Computed values

| Formula | Functional | Remark | Result |
|---|---|---|---|
| Fddd TiSi2(111) on P42/mnm Bi2MgO6(100) | r2SCAN+rVV10 | - | minimum interfacial distance 1.61 angstrom; interface dipole potential -0.62 eV |
| KNbO3/Bi0.5La0.5GaO3 heterojunction, pseudomorphic on Bi0.5La0.5GaO3(001) | a dielectric-dependent hybrid+SOC | - | VBO (KNbO3 relative to Bi0.5La0.5GaO3) -0.650 eV; computed bandgap of KNbO₃ 2.994 eV; computed bandgap of Bi0.5La0.5GaO3 4.082 eV |
| BiRu/a-HfO₂ interface | r2SCAN with HSE06 band edges | a learned potential made the glass; doubtful | barrier height ΦBp 3.471 eV |
| Cd₂SeTe(110) contacted by Pt | r2SCAN with HSE06 band edges | this method failed a lab check: a barrier's change between two contacts on one III–V crystal; this method failed a lab check: a barrier's change between two nitrides or other such compounds on Si or Ge | barrier height ΦBn -0.12 eV; barrier height ΦBp 1.22 eV |
| Fd3̄m TiW(110) [bcc (110)]/P4̄m2 CdZnTe₂(100) [zincblende (110)] | r2SCAN+rVV10 with HSE06 band edges | this method failed a lab check: a barrier's change between two metals on one substrate | barrier height ΦBn 0.05 eV; barrier height ΦBp 1.48 eV |
| Fm3̄m Ar(110) with a F4̄3m CuI(110) overlayer | r2SCAN+rVV10 | - | work of separation 0.09 J/m2; minimum interfacial distance 3.86 angstrom; interface dipole potential 0.05 eV |
| Pnnm Bi₂O₂S(021) with a R3̄m KDyS₂(0001) overlayer | r2SCAN+rVV10 | - | work of separation 0.72 J/m2; minimum interfacial distance 2.60 angstrom; interface dipole potential -2.42 eV |
| 4H-SiC covered by a-Ta₀.₆Ti₀.₄O₂.₃ | dielectric-dependent PBE0 | a learned potential made the glass | computed insulator band gap 5.302 eV |
| Pnma Pt2Ge3(001) on P-3m1 ZrSe2(0001) | r2SCAN+rVV10 | this method failed a lab check: work of separation | work of separation 0.52 J/m2 |
| I4̄2d ZnSnSb₂(110) with a P4̄m2 HgCdTe₂(100) [zincblende (110)] overlayer, fit 2 | r2SCAN+rVV10 with HSE06 band edges | not checked against measurements | VBO (HgCdTe₂ relative to ZnSnSb₂) -0.51 eV; CBO (HgCdTe₂ relative to ZnSnSb₂) -0.44 eV |
| P3̄1m CdAs₂O₆(101̄1) with a P6₃/mmc GaSe(0001) overlayer | r2SCAN+rVV10 with HSE06 band edges | - | VBO (GaSe relative to CdAs₂O₆) 3.45 eV; CBO (GaSe relative to CdAs₂O₆) 1.03 eV |
| Fm3̄m Pd(100) with a Pnma SrZrO₃(101) overlayer | r2SCAN+rVV10 | an idealized interface; this method failed its lab check | frozen-ion inverse interfacial capacitance -1.4 m²/F; EOT increase with ions held fixed -0.5 angstrom |
| Be₃Ir/a-ZrO₂ interface | r2SCAN with HSE06 band edges | a learned potential made the glass; doubtful | barrier height ΦBp 4.157 eV |
| AlSb₀.₄₃₇₅As₀.₅₆₂₅/Ga₀.₂₅In₀.₇₅As heterojunction, pseudomorphic on InP(001) | HSE06+SOC | - | CBO (Ga0.25In0.75As relative to AlSb0.4375As0.5625) -0.960 eV; VBO (AlSb0.4375As0.5625 relative to Ga0.25In0.75As) -0.144 eV; computed bandgap of AlSb0.4375As0.5625 1.553 eV; computed bandgap of Ga0.25In0.75As 0.448 eV |
| ZnS(110) contacted by TiGe₂ | r²SCAN | - | interface energy 0.52 J/m2 |
| R3m InSe(0001) with a Fm3̄m MnS(100) overlayer | r2SCAN+rVV10 with HSE06 band edges | - | VBO (MnS relative to InSe) 0.45 eV; CBO (MnS relative to InSe) 2.15 eV |